With r2SCANh, we obtain for LiGaS2 (I-42d) an energy of formation of -1.17 eV per atom.